Calculated properties

r²SCAN predicts that Ti2Cu4Pb (space group Cmcm) has a largest atomic moment of 0.46 μB, a magnetisation of 0.00 T, a size of the spin polarisation at Fermi level of 0.00 % and a lead of parallel spins over the best other order of -5 meV per magnetic atom. r²SCAN predicts that the (110) surface of GaAl3N4 (space group Pmn21) has a surface energy of 2.3 J/m². RPBE gives the Na₄Pt₇Ga₆ (211) surface (space group Im3̄m, no. 229) an adsorption energy of O by RPBE of 0.08 eV. r²SCAN gives the (411) surface of Zr4MoGe3 (space group I4/mcm) a work function of 3.7 eV. r²SCAN+rVV10 predicts that Ta₃Mo₃N₄ (space group P4mm, no. 99) has a shear modulus of 185 GPa and a Young's modulus of 469 GPa. HSE gives KNaBa2B12Se2 (space group C2221) a calculated band gap of 1.0 eV. r²SCAN+rVV10 gives AgCu₂VTe₄ (space group P4̄2m, no. 111) a magnetic moment of 0.0 μB per atom. r²SCAN gives SrThPd₆ (space group P4/mmm, no. 123) a bulk modulus of 115 GPa. r²SCAN predicts that BaSrSiO4 (space group Pnma) has a density of 5.09 g/cm³, an energy above competing phases of -13 meV/atom and a cohesive energy of 6.13 eV/atom. r²SCAN+U predicts that La₇Ni₈ScO₁₆(O₂)₈ (space group P1, no. 1) has a volume of 13 Å³ per atom. r²SCAN gives the YCu₃S₃ (121) surface (space group Pnma, no. 62) a surface energy of 0.6 J/m². r²SCAN predicts that Cs3Mg2Cl7 (space group I4/mmm) has a calculated band gap of 5.4 eV. r²SCANh predicts that Na₂Ra₃HgAs₂S₂ (space group P3̄m1, no. 164) has a volume of 34 Å³ per atom. r²SCAN gives Hf3ZrC3N (space group Pm-3m) a shear modulus of 201 GPa and a Young's modulus of 476 GPa. r²SCAN gives AgIn₂PN₄ (space group Pmn2₁, no. 31) a volume of 13 Å³ per atom. r²SCAN gives Th5Be4Ga2Ge2Si3 (space group P3m1) a density of 8.06 g/cm³, an energy above competing phases of 35 meV/atom, a cohesive energy of 5.15 eV/atom and a states at Fermi level of 0.22 per eV per atom.